Computed values

electron-attachment-induced fragmentation of vapor-phase IrClBr2 into IrClBr⁻ and neutral Br | B2GP-PLYP-D3(BJ)//ωB97X-D3(BJ) (remark: not checked against measurements) | E_th (thermochemical, 0 K) -0.97 eV
isolated Cd⁰–Re⁰ atom pair, lowest electronic state found, spin-unrestricted | scalar-relativistic r2SCAN | ⟨S²⟩ at 2.6 Å 8.79 | ⟨S²⟩ at 2.8 Å 8.79
clean platinum (111) surface, reaction Ru(C6H6)(chd) → C12H13Ru* + H* (by C-H scission; Ru(C6H6)(chd) = (benzene)(1,3-cyclohexadiene)ruthenium), 1.07 nm² cell | r2SCAN+rVV10 (remark: this method missed its lab check on barriers; a lower, reacted state exists; its electronic state is in doubt; the saddle may be that of another motion) | activation energy E_a referenced to the adsorbed state 0.54 eV
V_O with added N near the a-Al2O3/a-InGaZn4O7 interface, 0.2 Å into the amorphous InGaZn4O7 from interface 2 | HISS (remark: one site in one model; not checked against measurements) | energy gain on capture of a free N atom (positive if bound) without change of the charge state +1 2.93 eV | energy gain on capture of a free N atom (positive if bound) without change of the charge state 0 3.89 eV | nitrogen binding energy (positive when bound, relative to the free atom) for E_F at the bottom of the conduction band of amorphous InGaZn4O7 4.93 eV
process CoHF(g) + e⁻ → CoH(g) + F⁺(g) + 2e⁻ | CCSD(T)//ωB97X-D3(BJ) (remark: not checked against measurements; spin-contaminated) | E_th (thermochemical, 0 K) 22.51 eV
hydroxylated monoclinic HfO2(-111) with terminal and bridging OH densities of 2.3 and 2.3 nm⁻² respectively, band of the skeletal bend at Hf bonded to seven O (mixed with the Hf-O stretch of O bonded to C and Hf; antisymmetric Hf-O stretch of O bonded to C and two Hf; one mode per cell) at the reacting site after the step O-H* + Hf(OMe)4 → O-Hf(OMe)3* + MeOH, 1.3 nm² cell | rev-vdW-DF2 (remark: such values missed their lab check in r2SCAN+rVV10; the product may have lower forms; less sure, as it couples to atoms that were held) | harmonic vibrational frequency 451 1/cm
niobium arsenide NbAs [I41md] | PBEsol + non-self-consistent spin-orbit coupling on rescaled r2SCAN geometries | bulk DOS at the Fermi level 0.0482 states/(eV atom)
NO adsorbed on Si-terminated ZrSi2(021) (axes c < a < b) | detailed balance with unit sticking on optB88-vdW//rev-vdW-DF2 (remark: the same calculation in rev-vdW-DF2 missed its lab check on binding energies; the surface itself rearranges) | desorption rate constant at 200 °C, log10(k/s⁻¹) -14.2 | desorption rate constant at 300 °C, log10(k/s⁻¹) -8.8 | desorption rate constant at 400 °C, log10(k/s⁻¹) -5.0